Formula, Symmetry, Case, Functional, Remark, Formation enthalpy [eV per atom]
VNi, #123, -, r2SCAN, -, -0.18
SrCd2F6, #12, -, SevenNet-l3i5+D3(BJ) (machine-learned potential), -, -2.79
AgCuIn2Bi4, P3m1, -, r2SCAN, -, 0.10
WPdTe3Se, #156, -, r2SCAN, doubtful: it relaxed to a cell whose proportions differ from the given one's by over 8%, -0.06
In2Al2PSb3, #99, -, PET-OMAD-S (machine-learned potential), -, 0.04
Sr6AsP2At3, C2/c, -, r2SCAN, -, -1.69
WCo2Pt, P4/mmm, -, PBEsol, -, -0.12
Ti6FeGa2, #189, -, r2SCAN, -, -0.32
MgHfZn, #129, -, r2SCAN+rVV10, -, -0.11
LiBaSr3B3N6, R-3m, -, PBEsol, -, -1.15
Ta3W3Cr2, #71, -, r2SCAN+rVV10, doubtful: it includes the strain energy of another functional's geometry, 0.06
Zr4NbCN4, #160, -, BEEF-vdW, doubtful: it includes the strain energy of another functional's geometry, -1.40
GaIn2AlN4, #123, -, SevenNet-l3i5 (machine-learned potential), -, 0.03
SrInAlSe4, #125, -, r2SCAN, -, -1.35
Fe5Co2Ni, #139, -, r2SCAN, -, -0.13
PtZn2Ag2, #8, -, AM05, doubtful: it includes the strain energy of another functional's geometry, -0.18
Ti2SiPTe2, P-4m2, -, HSE06, doubtful: it includes the strain energy of another functional's geometry, -0.81
Na2ZnSiSe4, #121, -, vdW-DF-C09, doubtful: it includes the strain energy of another functional's geometry, -0.72
MgAl2Se4, #46, Ima2 ordering, PET-OMat-S (machine-learned potential), -, -0.94
RuFeCoGa, #111, -, HSE06, doubtful: it includes the strain energy of another functional's geometry, -0.36
Hf2VWC4, C2/m, -, r2SCAN, -, -0.71
Mo6Pt7, #166, -, AM05, doubtful: it includes the strain energy of another functional's geometry, 0.00
W2CoPt9, #123, -, PBEsol, -, -0.13
Sr2CaIrS6, #14, -, PET-OMat-S (machine-learned potential), -, -1.21
Li2LaNi, #63, -, PBEsol, -, -0.02
PrIrSi, #129, -, PBEsol, -, -0.94
HfZrFe4, P-3m1, -, r2SCAN, -, -0.22
RuPtAl2, #123, -, vdW-DF2, -, -0.88
MoSeTe, #6, -, MS1, doubtful: it includes the strain energy of another functional's geometry, -0.36
Y4AuZn, #123, -, r2SCAN, -, -0.43
Ca2Mg2AgAu3Zn2, #5, -, r2SCAN, -, -0.49
Fe3Ni5, #123, -, PBEsol, -, -0.05